Calculated properties

r²SCAN+rVV10 gives La2PS in R-3m a modulus of elasticity in shear of 47 GPa and a tensile modulus of 119 GPa.

r²SCAN+rVV10 gives hexagonal LiLaSb in #187 a modulus of elasticity in shear of 40 GPa and a tensile modulus of 96 GPa.

r2SCAN meta-GGA predicts that Fe2CoPt5 in P4/mmm has a modulus of elasticity in shear of 98 GPa and a tensile modulus of 259 GPa.

r²SCAN+rVV10 gives orthorhombic TlTe2 in #63 a modulus of elasticity in shear of 11 GPa and a tensile modulus of 29 GPa.

r2SCAN meta-GGA predicts that Gd3Sb5O12 in I-43m has a modulus of elasticity in shear of 45 GPa and a tensile modulus of 110 GPa.

r2SCAN meta-GGA gives Sc5In2Pb2 in Cmce a modulus of elasticity in shear of 27 GPa and a tensile modulus of 71 GPa.

r2SCAN meta-GGA gives monoclinic Sc6GeS5 in #12 a modulus of elasticity in shear of 62 GPa and a tensile modulus of 154 GPa.

r2SCAN meta-GGA predicts that tetragonal BeCdGe2P4 in #121 has a modulus of elasticity in shear of 52 GPa and a tensile modulus of 129 GPa.

r²SCAN+rVV10 predicts that hexagonal Lu2In in #194 has a modulus of elasticity in shear of 38 GPa and a tensile modulus of 96 GPa.

r2SCAN meta-GGA predicts that triclinic Ba12Ru3WO28 in #2 has a modulus of elasticity in shear of 28 GPa and a tensile modulus of 76 GPa.

r²SCAN+rVV10 predicts that orthorhombic ZrTi3N4 in #65 has a modulus of elasticity in shear of 186 GPa and a tensile modulus of 459 GPa.

r²SCAN+U gives orthorhombic MnFeNb4O12 in #18 a modulus of elasticity in shear of 60 GPa and a tensile modulus of 159 GPa.

r2SCAN meta-GGA predicts that orthorhombic LaAu3Zn2 in #63 has a modulus of elasticity in shear of 15 GPa and a tensile modulus of 43 GPa.

r2SCAN meta-GGA predicts that hexagonal Zr4GaC2 in #194 has a modulus of elasticity in shear of 81 GPa and a tensile modulus of 203 GPa.

r²SCAN+rVV10 gives tetragonal Cd2SiCAs4 in #82 a modulus of elasticity in shear of 35 GPa and a tensile modulus of 92 GPa.

r2SCAN meta-GGA predicts that Zr2Ir3Si5 in Ibam has a modulus of elasticity in shear of 80 GPa and a tensile modulus of 213 GPa.

r2SCAN meta-GGA predicts that triclinic Al7VSi8O28 in #1 has a modulus of elasticity in shear of 84 GPa and a tensile modulus of 210 GPa.

r²SCAN+D4 predicts that rhombohedral TeSe2 in #166 has a modulus of elasticity in shear of 14 GPa and a tensile modulus of 36 GPa.

r²SCAN+rVV10 gives trigonal HfNb3Ga2C2 in #156 a modulus of elasticity in shear of 115 GPa and a tensile modulus of 285 GPa.

r²SCAN+rVV10 gives rhombohedral CsPt2Se3 in #166 a modulus of elasticity in shear of 16 GPa and a tensile modulus of 42 GPa.

r2SCAN meta-GGA gives cubic MnCo in #221 a modulus of elasticity in shear of 119 GPa and a tensile modulus of 300 GPa.

r²SCAN+U+rVV10 predicts that cubic Ni2SiO4 in #227 has a modulus of elasticity in shear of 111 GPa and a tensile modulus of 287 GPa. Experimentally, Ni2SiO4 (Fd-3m) has a shear modulus of 106 GPa (spinel, single crystal, 298 K).

r2SCAN meta-GGA predicts that orthorhombic ScFeIr in #74 has a modulus of elasticity in shear of 78 GPa and a tensile modulus of 203 GPa.

r2SCAN meta-GGA predicts that orthorhombic LiEu3O4 in #62 has a modulus of elasticity in shear of 57 GPa and a tensile modulus of 144 GPa.

r²SCAN+rVV10 predicts that orthorhombic Mg4ZnSe5 in #36 has a modulus of elasticity in shear of 18 GPa and a tensile modulus of 49 GPa.

r2SCAN meta-GGA gives orthorhombic SrRhBi in #62 a modulus of elasticity in shear of 27 GPa and a tensile modulus of 73 GPa.

r²SCAN+rVV10 gives In15MoSe16S8 in Cm a modulus of elasticity in shear of 7 GPa and a tensile modulus of 19 GPa.

r2SCAN meta-GGA gives cubic CrRh3 in #221 a modulus of elasticity in shear of 143 GPa and a tensile modulus of 359 GPa.

r²SCAN+rVV10 gives Mg8Cd16Zn7MnSe32 in I-4 a modulus of elasticity in shear of 18 GPa and a tensile modulus of 48 GPa.

r²SCAN+rVV10 gives PbSn in F-43m a modulus of elasticity in shear of 16 GPa and a tensile modulus of 41 GPa.

r2SCAN meta-GGA predicts that rhombohedral Mg3Rh2Cd3 in #160 has a modulus of elasticity in shear of 24 GPa and a tensile modulus of 66 GPa.

r2SCAN meta-GGA gives Gd3CoGe2 in Pnma a modulus of elasticity in shear of 41 GPa and a tensile modulus of 104 GPa.